First-principles data

formula; symmetry; case; experiment; method; remark; result
Cs₂CdHgF₆; Fm3̄m; -; -; PET-MAD-S 1.6 (machine-learned potential); -; volume 18.6 Å³ per atom
Sc (scandium); -; (111) thin film, ~8 Å thick; -; GGA-PBEsol; -; calculated band gap 0.00 eV
(110)-oriented Pb₂SSe surface; P4/mmm; slab thickness = 6.0 Å; -; PW91; -; ionization potential 4.35 eV
WMoGeSi₃; Amm2; -; -; SevenNet-l3i5 (machine-learned potential); without LO-TO splitting; top optical phonon 448 cm⁻¹
MgGeBr₆; R3; atomically thin sheet, 2-layer; -; LDA; doubtful; electron affinity 5.90 eV
gamma-sodium metaaluminate; -; -; -; HSE06@PBE; -; calculated band gap 5.37 eV
CaPbS₂; R3̄m; Sc incorporated on the Ca sublattice, on 1 of 7 sublattice sites; -; PW91; doubtful: it includes the strain energy of another functional's geometry; substitution energy 1.35 eV
Ca₂NH (dicalcium nitride hydride); P3̄m1; -; -; GGA-PBEsol; -; "lattice constant a 3.465 Å; lattice constant c 6.076 Å; density 2.501 g/cm³; mean distance to the nearest neighbour 2.445 Å; shortest distance between two atoms 2.371 Å"
xenotime-type lutetium orthoarsenate; -; -; a = 6.952, c = 6.23 Å (zircon); GGA-PBEsol; -; "lattice constant a 6.956 Å; lattice constant c 6.222 Å"
Si (elemental silicon); C2/m; -; Si (phase not stated): smallest direct gap = 3.45 eV (5 K, at Γ point); revPBE; -; calculated smallest direct gap 0.540 eV
BiSb₃Te₆; Cm; atomically thin sheet, 3-layer; -; PBE+D3; -; hole mass (harmonic mean over directions) 0.307 m_e
alpha-arsenic(III) telluride; -; atomically thin sheet, 1-layer slab; -; r2SCAN+D3(BJ); -; cleavage energy 0.41 J/m²
L12 Ni₃Pd; -; -; -; PET-OMat-S (machine-learned potential); -; energy of formation 0.03 eV per atom
ZrHfTi₂O₈; C222; -; -; GGA-PBE; -; energy of mixing from ZrTi3O8 and ZrHf3O8 in the C222 structure 14.39 meV/atom
ReCoB; -; (100) thin film, thickness ~8 Å, Pt replacing the outermost Co atoms; -; GGA-PBE; -; work function 5.42 eV
(112̄0)-oriented CuPt-ordered In₂PAs surface; -; slab thickness = 8.5 Å; -; GGA-PBE; doubtful: it includes the strain energy of another functional's geometry; surface energy 0.50 J/m²